Calculated properties

At the PBE0-D3(BJ)//ωB97X-D3(BJ) level, the gas-phase dissociative ionization e⁻ + NbO(NH2) → Nb(NH2)⁺ + O + 2 e⁻ (remark: not checked against measurements) shows a reaction threshold energy from thermochemistry at 0 K of 13.68 eV.